Simulation summary

Task: estimate the rev-vdW-DF2 result for the band of the antisymmetric N-C stretch of CH3 bonded to N (mixed with the rock of CH3 bonded to N; one mode per cell) at the reacting site after the step O-H* + SiMe2(NMe2)2 → O-SiMe2(NMe2)* + HNMe2 on α-cristobalite SiO2(101) slab bearing 4.9 single silanols (≡Si-OH) per square nanometer of surface (slab model with a cell area of 1.6 nm²) (remark: such values missed their lab check in r2SCAN+rVV10; the product may have lower forms).
Answer: harm. freq. 1123 cm^-1